DFT results

amorphous InGaZnO₄, In atom (bonded to 5 O; 3.64 Å from the defect) at interstitial H (charge -1; as a hydroxyl; nearest metals In at 2.5 Å, Ga at 2.6 Å, Ga at 2.7 Å, In at 2.8 Å and Ga at 2.9 Å) by HSE06 on r2SCAN geometries (remark: such values missed their lab check, which had only other elements; a learned potential made the glass; metals trap two of the electrons, and in HSE06 such forms are almost never as stable as charge +1) -> C_Q (e²qQ/h) of ¹¹⁵In 134 MHz